Computed values

According to r²SCAN, orthorhombic Bi2 Ca1 F11 (Ibam) has a modulus of the bismuth nuclear quadrupole coupling e²Qq/h of 244 MHz and a highest Bi NQR frequency of 40.5 MHz.
According to r²SCAN, trigonal Ba2 Cu2 F11 Y1 (P3$_2$) has an E$_{hull}$ of 56 meV per atom, a cohesive energy per atom of 4.96 eV/atom and a density of 5.02 g/cm³.
At the r²SCAN level, rhombohedral Ga6 Hf1 Pt1 (R-3m) shows a maximum ρλ over the transport axes of 23.9 ×10⁻¹⁶ Ω m².
According to r²SCAN+rVV10 shifted to the HSE06 gap, monoclinic Se4 Sn2 Zn1 (C2) has a refractive index along c* at a wavelength of 589 nm of 1.54, a refractive index n along [100] at λ = 589 nm of 3.16 and a n (E ∥ b, λ = 589 nm) of 3.23.
According to r²SCAN, tetragonal Ni1 Pd1 Pt2 (P4/mmm) has a magnetic moment of 0.52 μB per atom.
At the r²SCAN+U shifted to the HSE06 gap level, triclinic Fr$_2$CuCr$_4$O$_{14}$·2H$_2$O (P-1) shows a RI (long-wavelength limit) of 1.86, a high-frequency dielectric constant of 3.47, a refractive index at a wavelength of 589 nm of 1.91, an optical birefringence (λ → ∞) of 0.096, an optical birefringence at 589 nm of 0.102 and an Abbe number of 26.
At the r²SCAN level, orthorhombic Fe3 Mg1 Rh4 (Pmmm) shows an avg. Bader charge (Mg) of 1.59 e, an avg. Bader charge (Fe) of 0.67 e and an avg. Bader charge (Rh) of -0.90 e.
At the r²SCAN level, orthorhombic Cu2 Mg8 Pd1 (Immm) shows a modulus of the copper nuclear quadrupole coupling e²Qq/h of 4.51 MHz and a highest Cu NQR frequency of 2.51 MHz.